Calculated properties

Re (P63/mmc), free-standing 0.45 nm thick (0001) film, 2 atomic layers / RPBE on rescaled r²SCAN geometries / density of states at the Fermi level 1.25 states/(eV atom)
HfO2 (Pca21), C on O's site next to Si on Hf's site, charge +2, at a 4-fold site of O, C1 symmetry / r2SCAN (remark: the structure may be metastable in r2SCAN) / bond length C-O (the shortest at the defect, 96-site cell, one k-point) 1.458 Å / mean distance from Si to 3 O neighbours (for the defect's Si, 96-site cell, one k-point) 1.671 Å / net spin moment 0 μB
CH3OH(ads) → CH2OH(ads) + H(ads) on Me-amd-precovered (3.1 nm⁻²) Ru(0001), 1.59 nm² cell, Me-amd: N,N'-dimethylacetamidinate / rev-vdW-DF2 (remark: not checked against measurements) / reaction energy (each species adsorbed separately) -0.21 eV
hydrolysis of the Ge–O bond in the GeO2 cluster model Ge(OH)3-OGe(OH)3 by H2O in aqueous solution, 1 further explicit water, in pure water, an alternative to the lowest path found, associative path / ωB97M-V/C-PCM//B3LYP-D4 (remark: this method missed its lab check) / Gibbs energy barrier at 25 °C (largest rise from the reactants or any minimum reached first) 67.2 kJ/mol
zinc-blende GaAs, platinum on the gallium site (Pt_Ga), charge 0, spin 3/2, about Td symmetry, nucleus: Ga with 4 As at 2.45 to 2.46 Å, 3.99 Å from the atom with the most spin, mean of 12 alike / PBEsol on HSE06 geometries (remark: the ground state is unsure; the isotropic part lacks core polarization) / isotropic ⁶⁹Ga hyperfine coupling a 22.8 MHz / axial ⁶⁹Ga hyperfine coupling b (A∥ = a + 2b) 2.04 MHz
wurtzite GaN with Fe on 16.7% of the cation sites, stress-free, one quasi-random Ga40Fe8N48 cell / r²SCAN+rVV10 (remark: an electronic state is unsure) / effective coordination number of Ga 4.0 / mean bond length of Ga 1.945 Å / effective coordination number of Fe 4.0 / mean bond length of Fe 1.967 Å / effective coordination number of N 4.0 / mean bond length of N 1.948 Å
amorphous In-Ga-Zn oxide (In:Ga:Zn = 1:3:2), O atom (neighbours Ga at 1.91 Å (which has 5 O), Ga at 1.92 Å (4 O), Zn at 1.97 Å (4 O), Ga at 2.28 Å (5 O); 3.67 Å from the defect) at interstitial H (charge -1; as H on metal; nearest metals Ga at 1.8 Å, Zn at 1.8 Å, Zn at 2.8 Å, In at 2.9 Å and Ga at 3.1 Å) / r2SCAN (remark: such values missed their lab check; a learned potential made the glass; usually not the lowest form at this charge; the sign means little, as η is near 1) / quadrupole coupling C_Q of ¹⁷O 3.50 MHz / field-gradient asymmetry η 0.94
NbN (P-6m2, hexagonal), iron on the nitrogen site (Fe_N) / RPBE on r²SCAN geometries / magnetic moment of Fe 0.24 μB
C (Fd-3m), Be on C's site next to O on C's site, in its lowest form at each charge / HSE06 / transition level above valence band (0/-1) 2.32 eV / pressure coefficient of the transition level's height above the valence band (0/-1) 9 meV/GPa / pressure coefficient of the transition level's depth below the conduction band (0/-1) -4 meV/GPa
CoSi (P2_13, cubic), nitrogen hopping between interstitial positions, exposed to N2 at 1 bar, extrapolated from infinite dilution, ignoring compound formation / RPBE + harmonic transition-state theory on rescaled r²SCAN geometries and vibrations (remark: not checked against measurements) / log10 of the permeability in atoms/(m s) (100 °C) -36.4 / log10 of the permeability in atoms/(m s) (400 °C) -12.3 / log10 of the permeability in atoms/(m s) (800 °C) -1.1
As on Ga's site with added H near the interface of Al2O3 on cation-terminated In0.5Ga0.5As(001), 3.1 Å into the In0.5Ga0.5As from interface 1, the upper cation-terminated (001) face of In0.5Ga0.5As against Al2O3 / r2SCAN (remark: one site in one model; one charge is only metastable; the passivant doesn't stay bonded at the defect; its depth differs with its charge; the same calculation in HSE06 missed its lab check) / transition level above valence band of In0.5Ga0.5As (+1/0) 0.61 eV / transition level above valence band of In0.5Ga0.5As (+1/-1) 0.56 eV
gas-phase silylation reaction SiH2I2 + SiHCl3 → SiH2ISiCl3 + HI / transition-state theory with Eckart tunneling on PBE0-D3(BJ)//ωB97X-D3(BJ) (remark: not checked against measurements) / log10 of the rate constant in cm³ molecule⁻¹ s⁻¹ (100 °C, high-pressure limit) -43.4 / log10 of the rate constant in cm³ molecule⁻¹ s⁻¹ (200 °C, high-pressure limit) -37.4 / log10 of the rate constant in cm³ molecule⁻¹ s⁻¹ (300 °C, high-pressure limit) -33.5 / log10 of the rate constant in cm³ molecule⁻¹ s⁻¹ (400 °C, high-pressure limit) -30.7
the aqueous cleavage of the Si-O bond of Si(OH)3-OAl(OH)2(H2O) (a cluster model of a silicate of Al) by HF2⁻, 3 further explicit waters, etchant at 1 mol/L, associative path / ωB97M-V/C-PCM//B3LYP-D4 (remark: this method missed its lab check; the change with temperature is unreliable; the metal has fewer neighbors than in many solids, so may react far more easily than its film; the metal may hold too few waters; forms with a further bridge, which can be much lower, were left out) / log10 of the Eyring rate per bond in s⁻¹ (80 °C, 1 mol/L of etchant) 4.4
rutile GeO2 (P42/mnm), Ru on Ge's site, net spin 3 μB at charge +1 and 2 μB at charge 0 / HSE06 / transition level above valence band (+1/0) 0.89 eV / transition level below conduction band (+1/0) 2.88 eV
cubic BAs, complex formed by silicon on the boron site and an arsenic-on-boron antisite (Si_B–As_B), global-minimum configuration found for each charge state / HSE06 (remark: the pair may not be bound; not checked against measurements) / relaxation volume (charge +1, Fermi level at the valence band top) 31.6 Å³ / relaxation volume (charge +1, Fermi level at the conduction band bottom) 30.5 Å³ / slope of the formation energy with tensile biaxial strain in the (001) plane (charge +1, Fermi level at the valence band top, minimum over orientations) -455 meV/% / slope of the formation energy with tensile biaxial strain in the (001) plane (charge +1, Fermi level at the valence band top, maximum over orientations) -402 meV/% / slope of the formation energy with tensile strain under uniaxial stress along [110] (charge +1, Fermi level at the valence band top, minimum over orientations) -261 meV/% / slope of the formation energy with tensile strain under uniaxial stress along [110] (charge +1, Fermi level at the valence band top, maximum over orientations) -186 meV/%
hydroxylated β-Ga2O3(010), with 5.8 terminal OH and 5.8 bridging OH per nm², reaction O-H* + SiH3(NiPr2) → O-SiH3* + HNiPr2 (first ligand exchange), 1.37 nm² surface cell / rev-vdW-DF2//r²SCAN+rVV10 (remark: r2SCAN+rVV10 missed its lab check on barriers; other bonds change too) / activation barrier (from the adsorbed state) 0.33 eV / transition-state energy (relative to the separated reactants) -0.41 eV / reverse barrier (from the adsorbed products) 0.63 eV / overall barrier (largest rise from any state to a later one, desorption included) 0.46 eV
β-Si3N4, phosphorus on the silicon site (P_Si), orientationally averaged, 1×10²⁰ cm⁻³ defects in the -3 charge state, P displaced on relaxation into an interstitial–vacancy-like pair, without phonon–carrier scattering / PBEsol (partly with r²SCAN force constants) + T-matrix and Boltzmann transport (remark: the same calculation in r2SCAN missed its lab check on dopants that give free carriers; the defect's scattering is probably a little low; may not be converged in the phonon mesh; this method makes the pure crystal's conductivity far too high) / added thermal resistivity at 300 K 8.7 m K/kW
monoclinic ZrO2, molybdenum on the zirconium site (Mo_Zr), charge 0, spin 1, about C1 symmetry, nucleus: Zr with 7 O at 2.05 to 2.28 Å, 3.43 Å from the atom with the most spin / HSE06 (remark: hardly checked against measurements for such a metal; the isotropic part is numerically unsure by about 3 MHz; the isotropic part lacks core polarization) / isotropic ⁹¹Zr hyperfine coupling a -4.81 MHz
amorphous In-Ga-Zn-O (In:Ga:Zn = 1:3:6), O atom (bonded to 2 Ga and 1 Zn; 2.66 Å from the defect) at an O vacancy holding two H (charge +2; as one H on metal and a hydroxyl; the missing O was bonded to 4 Zn; nearest metals Zn at 1.8 Å, Zn at 2.1 Å, Zn at 2.7 Å, Zn at 2.9 Å and Ga at 3.5 Å) / LAK on r²SCAN geometries (remark: such values missed their lab check; a learned potential made the glass) / quadrupole coupling C_Q of ¹⁷O 5.35 MHz
single Cu adatom at a close-packed step of Nb(110) / RPBE (remark: the same calculation in r2SCAN+rVV10 missed its lab check on barriers; the slab's magnetism may be an artefact) / hopping barrier on the upper terrace 0.251 eV / hopping barrier along the step's foot 0.291 eV / barrier for descending the step by a hop, from its upper edge 0.482 eV / Ehrlich-Schwoebel barrier by a hop (descent saddle less terrace saddle) 0.333 eV / barrier for descending the step by exchange, from its upper edge 0.862 eV / Ehrlich-Schwoebel barrier by exchange (descent saddle less terrace saddle) 0.712 eV
surface reaction SiHBr3_ads → SiHBr2_ads + Br_ads on single-crystal W(110) / rev-vdW-DF2 (remark: it probably has a faster way to split) / Si-Br distance in the transition state (breaking bond) 2.42 Å / magnitude of the transition state's imaginary frequency (rigid slab) 165 cm-1 / net Bader charge on the adsorbate in the transition state -0.35 e / zero-point correction to the forward barrier -0.03 eV
HfSi2 (Cmcm), free-standing 1.82 nm thick (001) film, 10 atomic layers / RPBE on rescaled r²SCAN geometries (remark: this method missed its lab check on elements' work functions) / work function 4.18 eV
RP-phase Sr5Ti4O13 with 4 Pb_Sr per 2 f.u., lowest-energy arrangement among those sampled, no residual stress, space group P-1, a ≤ b on the ideal Ruddlesden-Popper lattice / PBEsol on r²SCAN+rVV10 geometries (remark: this method missed its lab check) / optical permittivity along a 6.74 / optical permittivity along b 6.24 / optical permittivity along c 6.60
the aqueous cleavage of the Si-O bond of Si(OH)3-OC2H5 (a cluster model of deposited SiO2) by HF, 3 further explicit waters, etchant at 1 mol/L, associative path / ωB97M-V/C-PCM//B3LYP-D4 (remark: this method missed its lab check; the change with temperature is unreliable) / log10 of the Eyring rate per bond in s⁻¹ (80 °C, 1 mol/L of etchant) 0.6